Computed values

NaCd2GaSe2S2 in Fmm2
functional: N12
remark: doubtful: it includes the strain energy of another functional's geometry
enthalpy of mixing ΔH_mix from the I4̄2m end members NaCd₂GaS₄ and NaCd₂GaSe₄: 5.408 meV atom⁻¹